First-principles data

crystal  symmetry  case  functional  remark  energy of formation [eV]
In3GaAlSb5  R3m  V_In^0 center (site 1 of 3), 40-atom host supercell, chemical potentials taken from the elemental phases  DFT-PBEsol  -  1.77
SnGeO4  Cmmm  V_Ge^0 center, 24-atom host supercell, chemical potentials taken from the elemental phases  DFT-PBEsol  doubtful: it includes the strain energy of another functional's geometry  11.56